Computed values

[HSE06 on r2SCAN geometries] reduced-density amorphous InGaZnO4 (ρ = 5.24 g cm⁻³), O atom (bonded to 2 Ga and 1 Zn; 2.99 Å from the defect) at interstitial H (charge +1; as a hydroxyl; nearest metals In at 2.4 Å, In at 2.6 Å, Ga at 2.9 Å, Ga at 3.0 Å and Zn at 3.2 Å) (remark: such values missed their lab check; a learned potential made the glass): ¹⁷O quadrupole coupling C_Q (eQV_zz/h) = 5.50 MHz